{"formula": "orthorhombic Co4Pt3Ni", "sg": "Immm, orthorhombic", "case": "(010)-oriented surface, 5.6 Å thin film", "xc": "GGA-PBEsol", "magnetization M [μ_B/atom]": 1.18}